First-principles data

Crystal  Symmetry  Case  Theory  Result
4H-ZnS  -  strained +4.5% in shear between [1-100] and [11-20]  PBEsol  energy relative to the unstrained cell 4.090 meV/atom; shear stress 1.515 GPa
SrAg$_5$  F-43m  under 0.5 GPa  HISS  lowest optical phonon at the zone centre (negative if imaginary) 50.59 cm⁻¹
LaPdSi  P63/mmc  -  N12  density of states within about 0.2 eV of the Fermi level 0.979 states/eV per atom; shear modulus (Hill average) 36.22 GPa; Young's modulus (Hill average) 97.21 GPa; elastic constant C11 170.0 GPa; elastic constant C12 101.6 GPa; elastic constant C13 73.35 GPa
Al$_4$S$_4$TeSe  Cm  (100) plane strained biaxially by -1.5%  r2SCAN+D3(BJ)  lattice constant a 20.90 Å; lattice constant b 3.560 Å; lattice constant c 5.977 Å; density 3.313 g/cm³; mean distance to the nearest neighbour 2.302 Å; shortest distance from S to its first shell of neighbours 2.203 Å